Computed values

At the r²SCAN ΔSCF on r²SCAN+rVV10 geometries level, a surface Co atom (bonded to 9 Co, and to Cl and Ge of the adsorbate; 0.1 Å above the adsorbate-free surface's top heavy atom; one of 2 alike) beside reacted GeCl4 (split into Ge (on Co) and 4 × Cl (on Co)) on bare Co(0001) (coverage 1.19 per nm²) (remark: its lab check passed, but had no case like this; other products may be lower; about the mean of a spin-split line) shows a Co 2p3/2 binding energy shift relative to the substrate peak of -0.15 eV, an initial-state term of ΔEB(Co 2p3/2) relative to the substrate line of -0.16 eV and a final-state contribution to the Co 2p3/2 core-level shift relative to the substrate peak of 0.01 eV.